Calculated properties

## diamond cubic Si [Fd-3m], S on Si's site next to interstitial F, charge 0, spin 1/2, about Cs symmetry, nucleus: Si with 1 F at 1.62 Å and 3 Si at 2.32 to 2.33 Å, 4.42 Å from the atom with the most spin
PBEsol on HSE06 geometries results
remark: probably depends on the cell's size; sensitive to the k-mesh
net spin on the atom (in its Voronoi cell): 0.022 electrons

## the reaction Al(Me-amd)I* → Al(Me-amd)* + I* on Al/Cu-terminated η2-CuAl(001) (axes b < c < a), Me-amd: N,N'-dimethylacetamidinate
rev-vdW-DF2 results
remark: this method puts whole depositions too far uphill
reaction energy (each species adsorbed separately): 0.59 eV

## As vacancy near the Al2O3/Ga-terminated GaAs(001) interface, 4.7 Å into the GaAs from interface 1, the upper cation-terminated (001) face of GaAs against Al2O3, at a site bonded to 4 Ga
hybrid DFT (HSE06) results
remark: one site in one model
net spin moment (charge state +1): 0.00 μB
shortest distance across the vacancy, Ga-Ga (charge state +1): 2.91 Å

## gallium nitride, Mn-for-Ga substitution neighboring a N vacancy, net spin 4 μB at charge +1 and 5 μB at charge 0, in a metastable form at charge +1
DD-r2SCAN results
mass-weighted displacement ΔQ between the charge states (+1/0): 2.23 amu^½ Å
largest displacement of an atom between the charge states (+1/0): 0.22 Å

## Zr on Nb's site in amorphous Ni60Nb40, mean over sites
PBEsol on r2SCAN geometries results
remark: not checked against measurements; a learned potential made the glass; only 2 sites gave a value; sites were chosen for an easy hop of the host's atom
binding energy to a neighbouring Nb vacancy (positive if they attract): 0.16 eV
barrier to hop into a neighbouring Nb vacancy: 0.40 eV

## decomposition of adsorbed Ir(CO)3 to adsorbed Ir(CO)2 and adsorbed CO on the Ir(100) surface
harmonic transition-state theory on optB88-vdW//rev-vdW-DF2 results
remark: the same calculation in rev-vdW-DF2 missed its lab check on barriers
log10 of the forward rate constant in s⁻¹ (200 °C): 12.4
log10 of the forward rate constant in s⁻¹ (300 °C): 12.6
log10 of the forward rate constant in s⁻¹ (400 °C): 12.7
log10 of the backward rate constant in s⁻¹ (300 °C, per site at unit coverages): 8.9

## the aqueous cleavage of the Ge-Ge bond of Ge(GeH3)(OH)2-GeH3 (a cluster model of germanium) by two HF, 3 further explicit waters, etchant at 1 mol/L, its parts already together, associative path
ωB97M-V/C-PCM//B3LYP-D4 results
remark: this method missed its lab check
Gibbs energy of the reactant complex relative to the separated reactants (25 °C): 16.8 kJ/mol
Gibbs energy of the product complex relative to the separated reactants (25 °C): 5.2 kJ/mol

## SiH4 adsorbed on the PF3-precovered Si-terminated Mo3Si(110) surface (3.7 PF3/nm²), 1.35 nm² cell
r2SCAN+rVV10//rev-vdW-DF2 results
remark: the same calculation in rev-vdW-DF2 missed its lab check on clean surfaces; the layer rearranges into a higher form than its reference, and a lower one may exist
adsorption energy (negative if bound): -1.17 eV
change in adsorption energy from the clean surface (positive if weaker): 0.35 eV

## extra Sn atom in porous organosilicate dielectric (SiCOH) with 2 CH3 : 3 Si, charge 0, mean over cells
HSE06 on r2SCAN geometries results
remark: not checked against measurements; the glass is a bond-switching model
barrier to migrate 10 Å from its lowest site: 2.09 eV

## cubic molybdenum [Im-3m, cubic], atomic Br_ads on the (110) face, unreconstructed, with the step along [1-11], on the vicinal (5 4 -1) surface with terraces 11.5 Å wide, one Br per 8.1 Å of step, with Br in the terrace's middle, bonded to 3 Mo of the terrace
DFT (PBEsol) results
height above the unrelaxed terrace: 1.99 Å
shortest Br-Mo distance: 2.62 Å

## cassiterite (tin dioxide), Zn-for-Sn substitution neighboring a Zn-for-Sn substitution, charge -3, spin 1/2, about Cs symmetry, nucleus: Sn with 6 O at 2.02 to 2.09 Å, 4.84 Å from the atom with the most spin, mean of 2 alike
hybrid DFT (HSE06) results
remark: the isotropic part lacks core polarization
principal ¹¹⁹Sn hyperfine value (smallest in size): 5.82 MHz
principal ¹¹⁹Sn hyperfine value (middle in size): 8.04 MHz
principal ¹¹⁹Sn hyperfine value (largest in size): 8.10 MHz

## θ-Al2O3 [C2/m], F on O's site next to interstitial H, charge -1, spin 1/2, on the O site with 3 Al at a mean 1.83 Å, about C1 symmetry, nucleus: Al with 6 O at 1.79 to 2.03 Å, 3.24 Å from the atom with the most spin
DD-PBE0 on HSE06 geometries results
remark: this charge is never the stable one; the isotropic part lacks core polarization
isotropic ²⁷Al hyperfine coupling a: 66.9 MHz
axial ²⁷Al hyperfine coupling b (A∥ = a + 2b): 2.71 MHz

## the third transition state in the aqueous cleavage of the Si-O bond of SiF3-OSi(OH)3 (a cluster model of SiO2) by HF2⁻, 6 further explicit waters, etchant at 1 mol/L, associative path; at this point: H transfer
B3LYP-D4/C-PCM results
Si-O distance (bond to the leaving group): 1.865 Å
magnitude of the imaginary frequency: 437 cm-1

## β-Si3N4(0001) with NH2 and NH coverages of 6.0 and 6.0 nm⁻², etch step (*N)SiF3 + Cl2(g) → *NCl + SiClF3(g) (Cl2 breaking the last Si-N back bond; once the site has reacted with 2 HF; the site also has a dative bond), 1.50 nm² cell
r2SCAN+rVV10 results
remark: this method missed its lab check on barriers; a higher saddle may lie on the way; a lower path may exist; other bonds change too; the by-product is still bonded; the reference surface relaxed to a lower form
reverse barrier (from the adsorbed products): 1.44 eV

## amorphous phase of HfSiO4, reaction Hf-O + CH3OH → Hf-OCH3 + H-O of one molecule with one Hf-O bond, at one 2 Å bond picked for a low transition state, with the attacked Hf bonded to 6 O, and the leaving O to 1 Si and 1 Hf at an angle of 164° to the bond, in the product
r2SCAN+rVV10 results
remark: a learned potential made the glass; other bonds change too
distance from the attacked Hf to the leaving O: 2.51 Å
distance from the attacked Hf to the molecule's O: 2.10 Å
distance from the molecule's O to the transferred H: 2.58 Å
distance from the leaving O to the transferred H: 0.98 Å

## thermal ALD Ti5Si3 film on a Ti5Si3(0001) substrate with mixed Si/Ti termination, dosed with Ti[N(CH3)2]4, then SiHCl3, then H2, doses: 10 Pa for 2 s then 100 Pa for 10 s then 100 Pa for 10 s, with 5 s purges
a mean-field microkinetic model on optB88-vdW//rev-vdW-DF2 (worse than guessing on published processes) results
remark: this model missed its lab check; the model has no sink for the precursor's carbon, so any that stays limits growth; some by-products' volatility is assumed; etching, with solid C favoured; that may be false, as this functional puts deposition too far uphill; the amount may depend on the film's assumed reach
net Si growth per cycle (400 °C): -5.6 atoms/nm²
net Ti growth per cycle (400 °C): -9.4 atoms/nm²